Calculated properties

Q: What does optB88-vdW give for In2SnTi5 [I4/mmm]?
A: The N(E) within ~0.2 eV of EF is 1.076 states/eV per atom.

Task: estimate the OFR2 result for InPd2Te [P-6m2].
Answer: N(E) within ~0.2 eV of EF 0.533 states/eV per atom and mean magnitude of the group velocity on the Fermi surface 5.034 10⁵ m/s

Q: What does rev-vdW-DF2 give for PtSe4V [C2/m]?
A: The N(E) within ~0.2 eV of EF is 0.424 states/eV per atom, the spin polarisation in the vicinity of the Fermi level is 61.97 % and the largest single-site spin moment (m_max) is 1.282 Bohr magnetons.

Task: estimate the HSE06 result for Ge2Ni2RuTi [P4mm].
Answer: N(E) within ~0.2 eV of EF 0.495 states/eV per atom, second-order elastic constant C11 203.1 GPa, second-order elastic constant C12 213.0 GPa, second-order elastic constant C13 153.3 GPa, second-order elastic constant C33 275.4 GPa and second-order elastic constant C44 -124.7 GPa

Q: What does r2SCAN give for Pd3Ga [P63/mmc] (on the lattice of Pd3Al)?
A: The N(E) within ~0.2 eV of EF is 0.781 states/eV per atom.

Q: What does r2SCAN+D3(BJ) give for CuO2F [C2221] (-1% biaxial strain in the (001) plane)?
A: The N(E) within ~0.2 eV of EF is 0.154 states/eV per atom, the strain energy per atom is 1.248 meV/atom and the average in-plane stress (σxx + σyy)/2 (tensile > 0) is -1.495 GPa.

Task: estimate the r2SCAN result for A15 triniobium aluminide [Pm-3n] (-1.5% uniaxial strain along [001], other dimensions held).
Answer: N(E) within ~0.2 eV of EF 1.389 states/eV per atom, strain energy per atom 1.877 meV/atom and σ_uniaxial (tensile > 0) -3.412 GPa

Q: What does r2SCAN give for plutonium oxyfluoride [P4/nmm] (remark: doubtful)?
A: The N(E) within ~0.2 eV of EF is 0.629 states/eV per atom and the spin polarisation in the vicinity of the Fermi level is 100 %.

Q: What does r2SCAN give for Au8In [I4/mmm] (-1.5% uniaxial strain along [110]) (remark: doubtful)?
A: The N(E) within ~0.2 eV of EF is 0.306 states/eV per atom.

Q: What does r2SCAN give for C4NbTa3 [Fmm2]?
A: The N(E) within ~0.2 eV of EF is 0.795 states/eV per atom.

Task: estimate the r2SCAN result for Nb3Ta4W [P4/mmm] (+1.6% uniaxial strain along [100], other dimensions held).
Answer: N(E) within ~0.2 eV of EF 1.248 states/eV per atom, strain energy per atom 3.656 meV/atom and σ_uniaxial (tensile > 0) 4.355 GPa

Q: What does r2SCAN give for Au2CuGa2La [P-3m1] (on the lattice of LaAu2AgGa2) (remark: doubtful: this method may have relaxed the cell to another structure than the given one)?
A: The N(E) within ~0.2 eV of EF is 0.485 states/eV per atom.

Q: What does r2SCAN+rVV10 give for Ag6Ni [I4/mmm]?
A: The N(E) within ~0.2 eV of EF is 0.416 states/eV per atom.

Task: estimate the r2SCAN result for PdSc3 [Cmcm].
Answer: N(E) within ~0.2 eV of EF 1.410 states/eV per atom

Q: What does PBEsol give for Fe4MgTi [F-43m] (+0.5% uniaxial strain along [111]) (remark: doubtful)?
A: The N(E) within ~0.2 eV of EF is 0.739 states/eV per atom, the spin polarisation in the vicinity of the Fermi level is 24.06 %, the largest single-site spin moment (m_max) is 1.553 Bohr magnetons, the spin-orbit-induced magnetic anisotropy energy (positive for an easy axis) is -0.001 meV/atom, the volumetric magnetocrystalline anisotropy Kmc (positive for easy axis, negative for easy plane) is -0.009 MJ/m³ and the orbital moment of the most magnetic element is 0.035 Bohr magnetons.

Task: estimate the LDA result for Ag2NiSn [P3m1].
Answer: N(E) within ~0.2 eV of EF 0.378 states/eV per atom

Q: What does OFR2 give for Pd7Au [Fm-3m]?
A: The N(E) within ~0.2 eV of EF is 1.837 states/eV per atom.

Task: estimate the optB88-vdW result for InNbZn2 [P4/mmm].
Answer: N(E) within ~0.2 eV of EF 0.248 states/eV per atom and mean magnitude of the group velocity on the Fermi surface 6.417 10⁵ m/s

Task: estimate the TASK result for Cr7Ga3 [C2/m] (remark: doubtful).
Answer: N(E) within ~0.2 eV of EF 0.376 states/eV per atom, spin polarisation in the vicinity of the Fermi level -4.69 % and largest single-site spin moment (m_max) 3.605 Bohr magnetons

Q: What does r2SCAN give for InAl2C [P63/mmc]?
A: The N(E) within ~0.2 eV of EF is 0.117 states/eV per atom, the Hill shear modulus is 62.41 GPa, the Young's modulus E in the Hill approximation is 157.2 GPa, the second-order elastic constant C11 is 266.7 GPa, the second-order elastic constant C12 is 74.10 GPa and the second-order elastic constant C13 is 15.65 GPa.

Task: estimate the rSCAN result for alpha-nickel(II) sulfide.
Answer: N(E) within ~0.2 eV of EF 0.629 states/eV per atom

Q: What does PBEsol give for MnNb2Ru3 [P4/mmm] (remark: not the ground state)?
A: The N(E) within ~0.2 eV of EF is 0.636 states/eV per atom, the spin polarisation in the vicinity of the Fermi level is 13.15 %, the largest single-site spin moment (m_max) is 3.522 Bohr magnetons, the spin-orbit-induced magnetic anisotropy energy (positive for an easy axis) is -0.035 meV/atom, the volumetric magnetocrystalline anisotropy Kmc (positive for easy axis, negative for easy plane) is -0.381 MJ/m³ and the orbital moment of the most magnetic element is 0.020 Bohr magnetons.

Q: What does r2SCAN give for Co3FeNi2 [Cmmm]?
A: The N(E) within ~0.2 eV of EF is 0.864 states/eV per atom, the spin polarisation in the vicinity of the Fermi level is -69.19 %, the Hill shear modulus is 86.74 GPa, the Young's modulus E in the Hill approximation is 228.3 GPa, the largest single-site spin moment (m_max) is 3.008 Bohr magnetons and the Poisson's ratio from the Hill-averaged bulk and shear moduli is 0.316.

Task: estimate the HSE06+D3(BJ) result for Hf2ReS3Se3 [Cm] (+1% biaxial strain in the (001) plane).
Answer: N(E) within ~0.2 eV of EF 0.106 states/eV per atom, strain energy per atom 1.511 meV/atom and average in-plane stress (σxx + σyy)/2 (tensile > 0) 1.173 GPa